- excess helium atom in a-W2N, avg. across cells: r2SCAN (remark: not checked against measurements; a cell of the glass isn't fully settled; a learned potential made the glass) zero-point correction to the solution energy at the most stable site (from He gas) 0.08 eV